First-principles data

Crystal, Space group, Theory, Heat of formation [eV/atom], expt.
MgCrF4, #15, r²SCAN+U, -3.24, -
Ti2Mn2RhIrGe2, #115, r2SCAN, -0.52, -
V2IrPt5, #38, r2SCAN, -0.47, -
Rb2NaCrH6, #225, r2SCAN, -0.29, -
Ag2Ga7, P-31m, r2SCAN, 0.10, -
Ba(ClO4)2·3H2O, #176, r2SCAN, -0.88, formation enthalpy = -405.4 kcal/mol for Ba(ClO4)2(H2O)3 (298 K)
TlCu2F4, #15, r2SCAN, -1.67, -
LiSbSiO5, #15, r2SCAN, -2.29, -
CsZnPO4, #14, r2SCAN, -2.32, -
Bi2Cu2ZrO4Se2, I4/mmm, r2SCAN, -1.49, -
Sr3(SH)4S, P-3m1, r²SCAN+rVV10, -1.28, -
ZrCu4In, #216, r2SCAN, -0.16, -
ordered Ta2In0.5Ga0.5C, #187, r2SCAN, -0.52, -
YPt2In, #11, r2SCAN, -1.03, -
V12IrSn3, #47, r2SCAN, -0.21, -
Zr6CI12, #148, r²SCAN+rVV10, -1.11, -
AgScSeS, Cm, r2SCAN, -1.35, -
Ra2La2MgTi3O12, R-3m, r2SCAN, -3.40, -
MgAg5Zn2Ga, Cmc21, r2SCAN, -0.02, -
CaAg2Zn10, Fmmm, r2SCAN, -0.11, -
CsIrO4, #15, r2SCAN, -1.00, -
C13H12O3, P21, r²SCAN+rVV10, -0.18, -
Sc2CrAl3, #166, r2SCAN, -0.46, -
Ti8Nb2Rh, #12, r2SCAN, -0.14, -
Ba2Ir4GaGe4, #63, r2SCAN, -0.66, -
Zr4Zn3Al, P4/mmm, r2SCAN, -0.34, -
TlIn5Se8, #12, r²SCAN+rVV10, -0.67, -
Hg3Tl2S2, #65, r²SCAN+rVV10, -0.16, -
K4CuNp3O12, I4/mmm, r2SCAN, -2.57, -
YAu2In, P63/mmc, r2SCAN, -0.77, -
CrIrO4, P2/c, r²SCAN+U, -1.53, -
NbRh3Sn2, Imma, r2SCAN, -0.42, -